GGA-PBEsol predicts that ordered Mo0.5W1.5Ta in P4/mmm, tetragonal has a lowest optical phonon at the zone centre (negative if imaginary) of 83.75 cm⁻¹, a resistivity from phonons at 300 K (in the basal plane) of 3.887 μΩ cm, a resistivity from phonons at 300 K (along c) of 4.716 μΩ cm, an electron-phonon coupling constant λ of 0.191 and an electrons' mean free path at 300 K of 23.65 nm.
PET-OMat-S (machine-learned potential) predicts that Mg2Pd2Al in Immm, orthorhombic has a lowest optical phonon at the zone centre (negative if imaginary) of 58.09 cm⁻¹.
GGA-PBEsol predicts that FeCr2S4 in C2/m, monoclinic (at 12 GPa) has a lowest optical phonon at the zone centre (negative if imaginary) of 190.7 cm⁻¹.
GGA-PBEsol predicts that Sr6ZrSe8 in Fm-3m, cubic has a lowest optical phonon at the zone centre (negative if imaginary) of 57.69 cm⁻¹, a mean electronic relative permittivity of 5.621, a mean lattice thermal conductivity at 300 K of 3.325 W/(m K), a mean lattice thermal conductivity at 300 K with a single isotope of each element of 3.378 W/(m K), a long-wavelength refractive index (mean over directions) of 2.371 and a birefringence (extraordinary less ordinary index) of 0.000.
GGA-PBEsol gives In2Ga3As3Bi2 in R3m, rhombohedral a lowest optical phonon at the zone centre (negative if imaginary) of 20.26 cm⁻¹.
GGA-PBEsol gives Sr6Bi3IBr2 in C2/m, monoclinic (under biaxial strain of +4.5% in the (001) plane) a lowest optical phonon at the zone centre (negative if imaginary) of 10.12 cm⁻¹.
r²SCAN gives Sc2GaP in Cmcm, orthorhombic a lowest optical phonon at the zone centre (negative if imaginary) of 82.34 cm⁻¹.
GGA-PBEsol gives Ba2IrCu in R3m, rhombohedral a lowest optical phonon at the zone centre (negative if imaginary) of 58.41 cm⁻¹.
GGA-PBEsol gives InCrO2 in R-3m, rhombohedral (under biaxial strain of +0.5% in the (11-20) plane) a lowest optical phonon at the zone centre (negative if imaginary) of 59.52 cm⁻¹.
GGA-PBEsol predicts that NbCo2 in Immm has a lowest optical phonon at the zone centre (negative if imaginary) of 155.0 cm⁻¹.
r2SCAN+rVV10 gives PbCdSe2 in R3m, rhombohedral (at the lattice parameters of PbHgSe2) a lowest optical phonon at the zone centre (negative if imaginary) of 23.51 cm⁻¹.
Measurements on unstrained HfO2 (phase not stated) find an electronic permittivity of 4 (refractive index squared) and a refractive index of 1.95 (infrared). GGA-PBEsol predicts that tetragonal HfO2 (+2.4% (100) biaxial strain, out-of-plane dimension fixed) has a lowest optical phonon at the zone centre (negative if imaginary) of -83.99 cm⁻¹, a mean electronic relative permittivity of 5.125 and a long-wavelength refractive index (mean over directions) of 2.264.